Calculated properties

At the r2SCAN meta-GGA level, TaVNbWO8 in Imm2 shows a volume of 11.0 Å³/atom. According to DFT (PBEsol), gamma-TiAl in P4/mmm has a volume of 15.8 Å³/atom. At the PET-OMat-S (machine-learned potential) level, cubic Al<sub>3</sub>InN<sub>4</sub> in P-43m shows a volume of 11.8 Å³/atom. According to MACE-MPA-0 (machine-learned potential), hexagonal CaMg<sub>9</sub>Fe<sub>2</sub> in P6/mmm has a volume of 21.5 Å³/atom.